{"formula": "bare amorphous HfO2 surface", "case": "etch step ClF3(g) → ClF (near the surface, with no covalent bond to it) + F (on 1 Hf) + F (on 1 O) (ClF3 breaking its Cl-F bond), 1.19 nm² slab cell", "xc": "r2SCAN+rVV10", "remark": "not checked against measurements; one patch of a glass that a learned potential made", "energy of the lowest-lying product found for the same dissociation relative to the separated reactants (connectivity may differ from that written) [eV]": -2.99}
{"formula": "amorphous Ga-Zn-O with Ga:Zn = 5:1", "case": "O atom (bonded to 3 Ga at 1.82 to 1.95 Å) (the lower in coupling of 2 such), no defects, quench #3", "xc": "r2SCAN", "remark": "such values missed their lab check; a learned potential made the glass", "C_Q (e²qQ/h) of ¹⁷O [MHz]": 5.62, "quadrupolar asymmetry": 0.65}